Calculated properties

Within rev-vdW-DF2, the reaction cyclo[C(CH3)CH(O)CHCCH]* + O* → cyclo[C(CH3)CCCHCH(O)]* + OH* on Ir(100) (remark: not checked against measurements) is found to have a reaction energy E_rxn, non-interacting separate adsorbates of -0.12 eV.
CH3OH* to CH3* + OH* conversion on a cymene-precovered Ru(10-15) surface (0.6 cymene per nm²) (1.69 nm² cell, cymene: p-cymene) was studied in rev-vdW-DF2 (remark: not checked against measurements; the search may have missed a lower arrangement of the layer), where its reaction energy E_rxn, non-interacting separate adsorbates equals -1.36 eV.
the reaction Cu(hfac)(cod)* → Cu(hfac)* + cod* on Al/Cu-terminated θ-CuAl2(101) (cod: 1,5-cyclooctadiene, hfac: hexafluoroacetylacetonate) was studied in RPBE//rev-vdW-DF2 (remark: this method puts whole depositions too far uphill), where its reaction energy E_rxn, non-interacting separate adsorbates equals -0.46 eV.
the reaction Ta((CH3)3CN)(HN(CH3)2)(NH)* → Ta((CH3)3CN)(NH)* + HN(CH3)2* on N-terminated ε-TaN(10-11) was studied in optB88-vdW//rev-vdW-DF2 (remark: this method puts whole depositions too far uphill), where its reaction energy E_rxn, non-interacting separate adsorbates equals 0.04 eV.
Within HSE06-D3(BJ)//r2SCAN+rVV10, the etch step F2(g) → F (on a further Ge) + F (on the site's own Ge), with the surface's Ge-Ge and Ge-Ge (the named bond) parted, and Ge-H formed (the first reaction of F2 near the Ge-Ge back bond of (*Ge)3GeH) on hydrogen-terminated germanium (111) with one Ge-H bond per top-layer atom (A_cell = 1.25 nm²) (remark: not checked against measurements) is found to have an E_rxn (product minus isolated reactants) of -3.92 eV.
The ligand transfer Cl* + BBr3 → Br* + BClBr2, which hands Br to a top Cu atom (originally bonded to 3 Cl) on CuCl(110) (1.60 nm² slab cell) was studied in ωB97M-V//r2SCAN+rVV10 (remark: not checked against measurements; the ligand ends on another atom; the whole slab distorted, so it may not be the real surface), where its ΔE_rxn (separated reactants → separated products) equals -0.24 eV.
Within r2SCAN+rVV10, the reaction In(CH3)2* + H* → InCH3* + CH4(g) (elimination from an adsorbed fragment; the group's CH3 leaves with the other site's H) at two bonded surface atoms (In-H and N-In(CH3)2) on otherwise clean InN(10-10) surface (in-plane supercell area 1.61 nm²) (remark: not checked against measurements; the initial surface has a lower form; the surface rearranged as it relaxed) is found to have an energy of reaction to the separated products of -0.05 eV and an energy change of reaction up to the adsorbed products of -0.32 eV.
Within r2SCAN on r2SCAN+rVV10 geometries, the reaction Si-H + H2S → Si-SH + H2 of one molecule with one Si-H bond in hydrogenated amorphous silicon carbide (SiC:H) with 42% H (modelled as Si40C44H60) (at one 1.49 Å bond picked as typical, with the attacked Si bonded to 2 H and 2 C, and the leaving H to 1 Si) (remark: the same calculation in r2SCAN+rVV10 missed its lab check on reaction energies; the glass is a bond-switching model) is found to have a reaction energy E_rxn (w.r.t. the isolated molecule and bare glass, by-product outgassed, negative if downhill) of 0.49 eV.